Simulation summary

1L-PdSe2 contacted by PtTe2 by r2SCAN+rVV10 with HSE06 band edges (remark: this method failed a lab check: a barrier's change between two contacts, against spectra) => Ec − EF at the interface 0.764 eV, EF − Ev at the interface 1.481 eV
film of ScRu on O-terminated diamond (001) by r2SCAN with HSE06 band edges (remark: this method failed its lab check) => Ec − EF at the interface 3.96 eV, EF − Ev at the interface 1.34 eV
film of Mo2N on ZnO (000-1) by r2SCAN meta-GGA => interfacial energy γ 0.41 J/m2
Ta2GaC (0001)/cubic CdS (111)A by r2SCAN+rVV10 with HSE06 band edges (remark: this method failed a lab check: a barrier's change between two metals on one substrate) => Ec − EF at the interface 0.16 eV, EF − Ev at the interface 1.95 eV
GaAs/GaAs0.4375P0.1875Sb0.375 heterostructure (substrate: GaAs(001)) by HSE06 with spin–orbit coupling => ΔEc (GaAs0.4375P0.1875Sb0.375 relative to GaAs) 0.206 eV, ΔEv (GaAs relative to GaAs0.4375P0.1875Sb0.375) -0.473 eV, calculated Eg(GaAs) 1.304 eV, calculated Eg(GaAs0.4375P0.1875Sb0.375) 1.038 eV
RuGa2 (111)/Cu2CdSiTe4 (103) by r2SCAN+rVV10 with HSE06 band edges => ΔEv (RuGa2 relative to Cu2CdSiTe4) 0.83 eV, ΔEc (RuGa2 relative to Cu2CdSiTe4) 0.28 eV
CuS2 (100)/RbAlF4 (001) interface by r2SCAN+rVV10 => shortest distance across the interface 3.46 angstrom, interfacial dipole 0.11 eV
film of WSi2 on AlP (001) by r2SCAN with HSE06 band edges (remark: this method failed a lab check: a barrier's change between two contacts on one III–V crystal; this method failed a lab check: a barrier's change between two nitrides or other such compounds on Si or Ge) => Ec − EF at the interface 0.75 eV, EF − Ev at the interface 1.51 eV
Nb2C (201)/HfS2 (0001) interface by r2SCAN+rVV10 (remark: this method failed a lab check: work of separation) => work of separation per unit area 1.40 J/m2
In0.625Al0.375Sb/In0.9375Al0.0625Sb heterostructure (substrate: In0.625Al0.375Sb(001)) by HSE06 with spin–orbit coupling => ΔEc (In0.9375Al0.0625Sb relative to In0.625Al0.375Sb) -0.335 eV, ΔEv (In0.625Al0.375Sb relative to In0.9375Al0.0625Sb) -0.197 eV, calculated Eg(In0.625Al0.375Sb) 0.759 eV, calculated Eg(In0.9375Al0.0625Sb) 0.227 eV
HfO2 (001) (Pbca)/SrO2 (001) interface by r2SCAN+rVV10 => work of separation per unit area 1.41 J/m2, shortest distance across the interface 2.19 angstrom, interfacial dipole 2.97 eV
amorphous Er2Si2O7/GaN by r2SCAN with hybrid band edges (remark: a learned potential made the glass; 4f levels left out) => ΔEv (GaN relative to Er2Si2O7) 1.436 eV